{"compound": "NH2-terminated α-cristobalite SiO2(101) (4.9 NH2/nm²)", "system": "gain peak (mostly the symmetric C-H stretch of CH3 bonded to Si) in the infrared difference spectrum (after less before, reacting groups only, field normal to the surface, 20 cm-1 line width) of the step N-H* + SiMe3(NMe2) → N-SiMe3* + HNMe2, A_cell = 1.6 nm²", "method": "r²SCAN+rVV10", "remark": "not checked against measurements; one of several forms of this termination; the product may have lower forms", "gain in integrated IR intensity per cell, taken as that of one line of matching height [km/mol]": 7.0}
{"compound": "gaseous WO2(NMe2)", "system": "name: (dimethylamido)dioxotungsten", "method": "CCSD(T)//ωB97X-D3(BJ)", "remark": "not checked against measurements", "first vertical ionization energy [eV]": 8.59, "adiabatic ionization potential [eV]": 8.03, "EA_v [eV]": 1.60, "adiabatic electron affinity (EA_a) [eV]": 1.80, "first VDE of the corresponding monoanion [eV]": 1.83}
{"compound": "HCl-adsorbed rutile SnO2(110) (surface density 3.1 HCl nm⁻², no preadsorbed species)", "system": "removal of one surface atom as SnCl4(g), A = 1.29 nm² per surface cell", "method": "HSE06//r²SCAN+rVV10", "remark": "not checked against measurements; an upper bound; sensitive to the slab's thickness", "removal energy at the easiest site found, with any ligands taken from the surface [eV]": 6.43}
{"compound": "(0001) Al0.25Ga0.75N capped with Al2O3", "system": "Ga atom (bonded to 1 H at 1.54 Å and 3 N at 1.97 to 1.98 Å; 0.9 Å into the Al0.25Ga0.75N from the interface at the Ga face (0001) of Al0.25Ga0.75N) in a stack", "method": "HSE06 hybrid DFT", "remark": "one small model of the interface; the glass has partly ordered", "ground-state Ga partial charge from intrinsic atomic orbitals [e]": 0.66}
{"compound": "gas-phase reaction Al(C2H5)2Br → Al(C2H5)(CH2)Br + CH3", "method": "optB88-vdW//PBE0-D3(BJ)", "remark": "not checked against measurements", "molar reaction enthalpy at 298 K [kJ/mol]": 333.7}
{"compound": "CH3CCH* dissociation to CH3CC* + H* at the (321) surface of molybdenum", "method": "RPBE//rev-vdW-DF2", "remark": "not checked against measurements", "reaction energy E_rxn, non-interacting separate adsorbates [eV]": -0.18}
{"compound": "3C-carborundum", "space_group": "F-43m", "system": "substitutional aluminum on the carbon site (AlC), defect conc. 1E20/cm3, q = +1, 2 unpaired e⁻, excl. free-carrier scattering", "method": "PBEsol (partly with r²SCAN force constants) + T-matrix and Boltzmann transport", "remark": "the same calculation in r2SCAN missed its lab check on dopants that give free carriers; the defect's scattering is probably a little low; leaves out scattering by the defect's spin or reorientation; may not be converged in the phonon mesh; rough, as its electronic state depends on the k-points; sensitive to a small gap between the defect's levels", "relative reduction in κ_ph (300 K) [%]": 65, "additional thermal resistivity at 300 K [m K/kW]": 3.9}
{"compound": "vanadium substitutional V_Hf in free-standing ML 1T-HfSe2", "method": "HSE06 hybrid DFT", "remark": "a charge is only barely stable; such values missed their lab check", "transition level ε(2-/1-) measured from the VBM [eV]": 1.35, "transition level ε(2-/1-) measured down from the CBM [eV]": 0.01, "ε(-1/-2) − E_vac [eV]": -4.79}
{"compound": "amorphous In-Ga-Zn-O (In:Ga:Zn = 5:1:6)", "system": "O atom (neighbours Zn at 2.05 Å (which has 4 O), Zn at 2.06 Å (4 O), In at 2.22 Å (5 O), In at 2.28 Å (5 O); H at 2.14 Å; 2.14 Å from the defect) at interstitial H (charge 0; as H on metal; nearest metals Zn at 1.8 Å, Zn at 1.9 Å, In at 2.1 Å, Zn at 2.1 Å and In at 3.2 Å)", "method": "HSE06 on r²SCAN geometries", "remark": "a learned potential made the glass; the structure isn't a minimum in HSE06; this form is never the stable one in HSE06", "isotropic ¹⁷O hyperfine constant a_iso [MHz]": -52.0, "¹⁷O hyperfine tensor eigenvalue closest to zero [MHz]": -18.0, "principal value of A(¹⁷O) with the second-largest magnitude [MHz]": -19.0, "principal ¹⁷O hyperfine coupling constant of largest magnitude [MHz]": -118}
{"compound": "Cl-elimination step SiCl3N(C(CH3)(NCH3))(CH3)(ad) → SiCl2N(C(CH3)(NCH3))(CH3)(ad) + Cl(ad) on the Ni termination of δ-Ni2Si(100) (axis convention b < a < c)", "method": "RPBE//rev-vdW-DF2", "remark": "not checked against measurements; a lower, chelated state may have been missed", "reaction energy E_rxn, non-interacting separate adsorbates [eV]": -1.22}
{"compound": "macedonite (lead(II) titanate)", "system": "substitutional tantalum on the titanium site (TaTi)", "method": "DD-RSH-CAM", "remark": "spin-orbit coupling matters here, and is left out; less sure for a partly filled d or f shell; this method missed its lab check", "transition level ε(0/1+) measured from the VBM [eV]": 2.79, "transition level ε(0/1+) measured down from the CBM [eV]": 1.09}
{"compound": "clean Cu(111) surface", "system": "reaction Hf(NMe2)4 → C8H23HfN4* + H* (by C-H scission; Hf(NMe2)4 = tetrakis(dimethylamido)hafnium) at a full inhibitor layer of butylamine (bound by BuNH2 → C4H10N* + ½ H2; 6.1 per nm²), less one molecule per cell,, in-plane cell area 1.48 nm², pressure of the gas 10 Pa", "method": "transition-state theory on r²SCAN+rVV10", "remark": "not checked against measurements; a product has no bond to the surface, and might desorb; assumes that the H is carried off; with estimated vibrations", "log10 of the net turnover frequency in s⁻¹ at 150 °C, neglecting competing reactions": -29.6, "log10 of the net turnover frequency in s⁻¹ at 250 °C, neglecting competing reactions": -25.0, "log10 of the net turnover frequency in s⁻¹ at 350 °C, neglecting competing reactions": -21.8}